DFT results

We ran r2SCAN meta-GGA on Nb4ZnC2As [P-6m2] and found that its mean Nb Bader volume is 13.3 Å^3, its mean Zn Bader volume is 19.5 Å^3, its mean C Bader volume is 11.7 Å^3 and its mean As Bader volume is 19.4 Å^3. When orthorhombic Ti$_5$Nb$_2$O$_{14}$ [Cmmm, orthorhombic] is calculated with r2SCAN+U, the net spin moment is 0.05 μB/atom.